Calculations on monoclinic KLaSiSe4 (space group P21, monoclinic) with DFT-r2SCAN yield a density of 4.16 g/cm³, an energy above competing phases of -45 meV/atom and a cohesive energy of 4.30 eV/atom.
With DFT-r2SCAN, we obtain for AgHg2InSe4 (space group I-42m) a density of 6.77 g/cm³, an energy above competing phases of 4 meV/atom and a cohesive energy of 2.43 eV/atom.
With DFT-HSE06, we obtain for K2MgBr4 (space group I4/mmm) a computed band gap of 5.02 eV.
Calculations on orthorhombic LaPm2Si4 (112) (space group Immm, orthorhombic) with DFT-r2SCAN yield a surface energy of 1.00 J/m².
Calculations on the (111) surface of KAgTeS3 (space group P21/c) with HSE06, as a correction to r2SCAN+rVV10 yield an ionisation energy by HSE06 at the most stable face of 5.65 eV and an electron affinity by HSE06 of 2.93 eV.
With DFT-r2SCAN, we obtain for tetragonal Gd2Pd2In (210) (space group P4/mbm, tetragonal) a surface energy of 1.26 J/m².
With DFT-r2SCAN, we obtain for orthorhombic calcium thiosilicate (011) (space group Pnma, orthorhombic) a surface energy of 0.65 J/m².
With DFT-r2SCAN, we obtain for monoclinic Pd6CuTe (001) (space group C2/m, monoclinic) a surface energy of 0.94 J/m².